Calculated properties

| crystal | case | method | result |
|---|---|---|---|
| IM3 in the aqueous-phase attack of HF on the Si-N bond of SiF3-N(SiH3)2 (Si₃N₄ cluster model) | 2 further explicit waters, etchant at 1 mol/L, associative path; at this point: adduct | B3LYP-D4/C-PCM | Si–N distance to the leaving group 2.003 angstrom; interatomic distance between Si and O in the new bond 1.871 angstrom; angle between the newly bound group and the leaving group at the reaction center 86 deg |
| the fourth transition state in the aqueous cleavage of the Si-N bond of Si(NH2)2(OH)-NHSiH3 (a cluster model of silicon nitride) by acid hydrolysis with H3O⁺ | 4 further explicit waters, etchant at 1 mol/L, associative path; at this point: Si-O forms | B3LYP-D4/C-PCM | Si–N distance to the leaving group 1.773 angstrom; imaginary-mode frequency ν_i (magnitude) 86 cm^-1; d(Si–O) of the forming bond 2.649 angstrom; angle of the bond being formed to the leaving-group bond 77 deg |
| first intermediate formed when H2PO4⁻ cleaves the Si-N bond of Si(OH)F2-NHSiH3 (a silicon nitride model cluster) in water | 3 further explicit waters, etchant at 1 mol/L, associative path; at this point: adduct | B3LYP-D4/C-PCM | Si–N distance to the leaving group 1.720 angstrom |
| the sixth transition state in the aqueous cleavage of the Si-N bond of SiF3-N(SiH3)2 (a cluster model of silicon nitride) by H2O2 (keeping its O-O bond) | 3 further explicit waters, etchant at 1 mol/L, associative path; at this point: Si-N breaks and H transfer | B3LYP-D4/C-PCM | Si–N distance to the leaving group 2.685 angstrom; imaginary-mode frequency ν_i (magnitude) 72 cm^-1 |